DFT results

W replacing Al at the coincidence interface between Al<sub>3</sub>Sc(111) and Ti(0001), 1 solute per 0.87 nm², 1:4 surface unit cell match, twist angle 0°, Ti strain -1.6% and -1.6% by GGA-PBEsol (remark: not checked against measurements; an idealized interface, with no sites tried inside the Ti) => impurity segregation energy at the most favourable site with respect to a substitutional lattice site in bulk Al<sub>3</sub>Sc (negative = exothermic) -0.08 eV
otherwise unpassivated InN(10-10) surface, reaction H2(g) + CH3* → H* + CH4(g) (exchange with a surface group; the molecule's H atom bonds to the surface group's C atom, and the rest of the molecule stays on the surface) at a surface In atom, H on an adjacent N, 1.61 nm² surface cell by r²SCAN+rVV10 => Bader charge on the reacting In atom in the transition state 1.56 e, Bader charge on the reacting C atom in the transition state -0.40 e
S-covered Rh(111) at a coverage of 1.3 S atoms/nm², starting from the clean surface, 0.75 nm^2 surface supercell by r²SCAN+rVV10 (remark: r2SCAN+rVV10's magnetism here may be an artefact; this method missed its lab check on level shifts) => work function Φ 5.28 eV, work function change upon surface modification 0.04 eV
GeS<sub>2</sub> in non-crystalline form, reaction Ge-S + H2S → Ge-SH + H-S of one molecule with one Ge-S bond, pre-reaction complex at a representative 2.22 Å Ge–S bond, attacked Ge coordinated by 4 S, leaving S by 2 Ge at 106° to that bond by r²SCAN+rVV10 (remark: a learned potential made the glass) => Bader atomic charge Q of the attacked germanium centre 1.41 e, Bader charge on the leaving S atom -0.68 e, net atomic charge of the molecule's S from Bader analysis 0.01 e, transferred-H Bader charge 0.02 e
amorphous In-Zn oxide (In:Zn = 1:3), Zn atom (bonded to 4 O at 1.93 to 2.14 Å), defect-free, quenched sample 7 by r²SCAN with semicore states (remark: such values missed their lab check; a learned potential made the glass) => C_Q(⁶⁷Zn) 21.8 MHz
F on O's site in amorphous In-Ga-Zn oxide (In:Ga:Zn = 3:2:1), at an O site originally bonded to Ga at 2.00 Å, In at 2.15 Å, In at 2.17 Å, In at 2.23 Å by HSE (remark: a learned potential made the glass; not checked against measurements; one site in one model) => Fermi level, counted upwards from the conduction band minimum, at which the ion takes two electrons and parts into a neutral O vacancy and a distant ion (charge +1) 0.91 eV
Co (P6<sub>3</sub>/mmc), [-12-10] step on the (10-10) surface, (20-21) vicinal slab, no reconstruction, step height 1 layer, terrace width 7.9 Å, short first interlayer spacing on the terrace, second-lowest-energy step-edge termination (PBEsol), minimum coordination number 6 at Co by GGA-PBEsol (remark: such dipoles came out smaller than the few measured ones) => step dipole per period along the edge (positive values lower the work function) 0.211 D
corundum (Al<sub>2</sub>O<sub>3</sub>), C<sub>Al</sub>–F<sub>O</sub>, charge +3, spin 1/2, about C1 symmetry, nucleus: O with 3 Al at 1.88 to 2.00 Å, with the most spin by HSE => site-projected net spin of p character (PAW sphere) 0.623 electrons
an extra Au atom in amorphous SiO2, mean over cells' lowest sites by HSE06 on r²SCAN geometries (remark: not checked against measurements; a learned potential made the glass; charge or spin leaves the guest in some cells; an electronic state is unsure; this method may prefer other sites; inside a band) => (+3/+2) level relative to the valence band maximum -0.67 eV
reaction SiH2I2* → SiH2I* + I* on Si-terminated tetragonal MoSi2(112) precovered with 3.6 (Cp) per nm², cell cross-section 1.65 nm^2 by rev-vdW-DF2 (remark: this method missed its lab check on clean surfaces' barriers; the layer rearranges into a higher form than its reference, and a lower one may exist; the search may have missed a lower arrangement of the layer; the clean surface's cell may differ in width) => ΔE<sub>a</sub>,app (covered − clean), with gas-phase reference states 1.12 eV
NF<sub>3</sub> adsorbed on Ge(100)-(2×1) with one OH and one H per dimer, all OH on the same side of the row, adsorbed as the whole molecule, 0.78 per square nanometre by r²SCAN+rVV10 (remark: at best metastable, as a reacted form is lower in r2SCAN+rVV10) => min. nonbonded d(F···H), F in adsorbate, H in surface 2.29 Å, largest change in F-N bond length on adsorption 0.007 Å
Pd(111) clean surface, reaction NH3 → NH2* + H* (dissociative adsorption), periodic surface cell, 1.05 nm² by r²SCAN+rVV10 (remark: this method missed its lab check on barriers; r2SCAN+rVV10's magnetism here may be an artefact) => E<sub>a</sub> (relative to the adsorbed state) 1.60 eV, transition state energy with respect to the isolated reactants 0.55 eV, backward reaction barrier 1.18 eV